vdW-DF gives BaPbF4 in P4/mmm a mixing energy relative to PbF2 and BaF2 in the Fm-3m structure of 4.832 meV per atom.